Calculated properties

Calculations on MnFeTe2 (102) [Pmma] with r2SCAN+rVV10 yield a surface energy of 0.5 J m-2.